tetragonal NaAgC₂ [P4/mmm, tetragonal]
functional: r²SCAN
electron density of states mass: 0.69 m_e
effective density of conduction states at 300 K: 1.4e+19 per cm³
distance to the next conduction band: 3.98 eV
hole mass: 0.93 m_e
hole density of states mass: 0.93 m_e
effective density of valence states at 300 K: 2.3e+19 per cm³

orthorhombic Cu₂SiTe₂Se [Cmc2₁, orthorhombic]
functional: r²SCAN
electron density of states mass: 1.2 m_e
effective density of conduction states at 300 K: 3.3e+19 per cm³
distance to the next conduction band: 0.39 eV
hole mass: 0.63 m_e
hole density of states mass: 0.96 m_e
effective density of valence states at 300 K: 2.4e+19 per cm³

tetragonal SrZrN₂ [I4̄2d, tetragonal]
functional: r²SCAN
electron density of states mass: 0.56 m_e
effective density of conduction states at 300 K: 1e+19 per cm³
distance to the next conduction band: 0.70 eV
hole mass: 1.4 m_e
hole density of states mass: 4.3 m_e
effective density of valence states at 300 K: 2.3e+20 per cm³

C17H16AgClN2 [P-1]
functional: r²SCAN+rVV10
electron density of states mass: 1.9 m_e
effective density of conduction states at 300 K: 6.3e+19 per cm³
distance to the next conduction band: 0.18 eV
hole mass: 34 m_e
hole density of states mass: 12 m_e
effective density of valence states at 300 K: 1e+21 per cm³

C22H30N12NiO8 [P-1]
functional: r²SCAN+rVV10
electron density of states mass: 4.0 m_e
effective density of conduction states at 300 K: 2e+20 per cm³
distance to the next conduction band of its spin: 0.13 eV
distance to the conduction bottom of the other spin: 0.02 eV
hole density of states mass: 12 m_e
effective density of valence states at 300 K: 1e+21 per cm³

trigonal CsGaBiH [P3m1, trigonal]
functional: r²SCAN+rVV10
electron density of states mass: 0.042 m_e
effective density of conduction states at 300 K: 2.1e+17 per cm³
distance to the next conduction band: 2.84 eV
hole mass: 0.37 m_e
hole density of states mass: 1.1 m_e
effective density of valence states at 300 K: 2.9e+19 per cm³

orthorhombic EuFeOSe [Cmc2₁, orthorhombic]
functional: r²SCAN
electron density of states mass: 2.5 m_e
effective density of conduction states at 300 K: 9.7e+19 per cm³
distance to the next conduction band of its spin: 0.00 eV
hole mass: 36 m_e
hole density of states mass: 27 m_e
effective density of valence states at 300 K: 3.6e+21 per cm³

CsAgNpSe3 [Cmcm]
functional: r²SCAN+rVV10
electron density of states mass: 6.3 m_e
effective density of conduction states at 300 K: 4e+20 per cm³
distance to the next conduction band of its spin: 0.00 eV
distance to the conduction bottom of the other spin: 0.93 eV
hole mass: 1.4 m_e
hole density of states mass: 1.6 m_e